DFT results

Within r2SCAN+rVV10, monoclinic KBeCl₃ (No. 12) is found to have an elastic stiffness C11 of 27.4 GPa, an elastic stiffness C12 of 11.6 GPa, an elastic stiffness C13 of 13.2 GPa, an elastic stiffness C22 of 44.0 GPa, an elastic stiffness C23 of 15.3 GPa and an elastic stiffness C33 of 29.4 GPa.
hexagonal Sr₂NiCu (No. 194) was studied in r2SCAN+rVV10 (remark: metallic, and in good metals electrons carry most of the heat), where its bulk/shear modulus ratio equals 2.39, its speed of sound (longitudinal) equals 3.20 km s⁻¹, its sound velocity v_T (shear mode) equals 1.66 km s⁻¹, its mean sound speed equals 1.86 km s⁻¹, its T_D equals 179 K and its minimum lattice thermal conductivity equals 0.38 W m-1 K-1.